DFT results

| compound | space group | theory | remark | Debye temperature (elastic) [K] |
|---|---|---|---|---|
| ZrVCN | P4/mmm, #123 | DFT (PBEsol) | doubtful | 784.1 |